Computed values

α-cristobalite SiO2(101) surface with 4.9 single silanol groups per nm², surface O atom (bonded to H, and to C of the adsorbate; accepting an H bond from O, donating an H bond to O; 1.0 Å above the adsorbate-free surface's top heavy atom) beside reacted HCHO (turned into CH3O2 (with OH from the slab, on Si)), 0.61 nm⁻² coverage
functional: r2SCAN on r2SCAN+rVV10 geometries
remark: other products may be lower
ground-state Bader charge of O: -1.22 e
atoms-in-molecules (AIM) charge on O with the core vacancy present and its charge counted: -0.74 e

bixbyite In2O3, Br_O, defect charge of +3
functional: DFT-r2SCAN
net atomic charge from Bader analysis for one O atom 3.9 Å from the center of the defect: -1.25 e

monoclinic HfO2, W_Hf, charge +2, atom: O with 1 W at 1.87 Å and 2 Hf at 2.20 to 2.26 Å, 1.9 Å from the defect
functional: DFT-r2SCAN
ground-state Bader charge of O: -1.15 e
Bader charge difference Δq of O (defective minus pristine crystal): 0.14 e

alpha-Al2O3 (R-3c), C on Al's site, charge -1, atom: O with 1 C at 1.50 Å and 3 Al at 1.94 to 2.12 Å, 1.5 Å from the defect
functional: DFT-r2SCAN
ground-state Bader charge of O: -1.40 e
Bader charge difference Δq of O (defective minus pristine crystal): 0.27 e